DFT results

SnBiSbSe<sub>4</sub>, sheet
functional: SCAN
E<sub>vac</sub> − E<sub>CBM</sub>: 4.98 eV

delafossite LaCuO2 (R-3m), (11-20) surface, 5.7 Å film
functional: DFT-HSE06
E<sub>vac</sub> − E<sub>CBM</sub>: 1.32 eV